| crystal | symmetry | theory | volume [Å³/atom] |
|---|---|---|---|
| tetragonal GaSbP2 | P-4m2, no. 115 | PBEsol+D3(BJ) | 23.6 |
| orthorhombic TaNbO5 | Pmm2, no. 25 | PET-MAD-S 1.6+D3(BJ) (machine-learned potential) | 13.8 |